Calculated properties

When the B_i defect in 4H-silicon carbide (polytype 4H, total charge Q = +3) is calculated with r²SCAN (remark: such values missed their lab check), the initial-state C 1s core-level binding-energy shift relative to the perfect crystal, averaged over 4 atoms 1.7 Å from the defect center is 2.29 eV and the initial-state C 1s core-level binding-energy shift relative to the perfect crystal, averaged over 5 atoms 3.6 Å from the defect center is 1.09 eV.

We ran r²SCAN on the In_C defect in cubic diamond (carbon) (charge state -1) (remark: such values missed their lab check) and found that its initial-state C 1s core-level binding-energy shift relative to the perfect crystal, averaged over 4 atoms 1.9 Å from the defect center is -2.92 eV, its initial-state C 1s core-level binding-energy shift relative to the perfect crystal, averaged over 11 atoms 2.6 Å from the defect center is -0.78 eV and its initial-state C 1s core-level binding-energy shift relative to the perfect crystal, averaged over 3 atoms 3.9 Å from the defect center is -0.78 eV.